First-principles data

PBEsol ΔSCF on r²SCAN+rVV10 geometries run on clean hexagonal 4H-SiC(11-20), Br atom (bonded to Si of the surface) of reacted HBr (split into Br (on Si) and H (on C)), adsorbate coverage of 0.93 per nm² (remark: not checked against measurements; other products may be lower) finished: Br 3d5/2 core-level shift (CLS) from the line of Br bound to H in gas-phase HBr = -3.14 eV
PBEsol ΔSCF on r²SCAN+rVV10 geometries run on bare wurtzite ZnO(10-10), Br atom (bonded to 2 Zn of the surface) of reacted HBr (split into Br (on Zn) and H (on O)), coverage 0.75 per nm² (remark: not checked against measurements; other products may be lower) finished: Br 3d5/2 core-level shift (CLS) from the line of Br bound to H in gas-phase HBr = -3.17 eV
PBEsol ΔSCF on r²SCAN+rVV10 geometries run on Cu(111) (clean surface), Br atom (bonded to 3 Cu of the surface; one of 2 alike) of reacted GaBr3 (split into BrGa (on Cu) and 2 × Br (on Cu)), adsorbate coverage of 1.14 per nm² (remark: not checked against measurements; other products may be lower) finished: ΔBE(Br 3d5/2) vs. Br bonded to Ga in GaBr3(g) (adsorbate-free surface work function Φ added) = -2.69 eV
r²SCAN ΔSCF on r²SCAN+rVV10 geometries run on amorphous Si2N2O with 1.7 NH2, 3.4 OH and 3.4 NH per nm², Br atom (bonded to Hf; one of 4 alike) of intact adsorbed HfBr4, coverage 0.85 per nm² (remark: not checked against measurements; one small patch, and a learned potential made the glass; the surface is metastable, as it has a lower form) finished: Br 3d5/2 core-level shift (CLS) from the line of Br bound to Hf in gas-phase HfBr4 = -2.30 eV, initial-state term of ΔE_B(Br 3d5/2) relative to Br attached to Hf in HfBr4 gas = -1.49 eV, Br 3d5/2 BE shift due to final-state effects, referenced to Br bound to Hf in HfBr4 vapor = -0.81 eV